Simulation summary

LDA gives Sc<sub>2</sub>Se<sub>2</sub>O<sub>6</sub>ClF (Pm, No. 6) (remark: doubtful: it includes the strain energy of another functional's geometry) an energy of mixing from ScSeO3F and ScSeO3Cl in the P-1 structure of 57.11 meV/atom.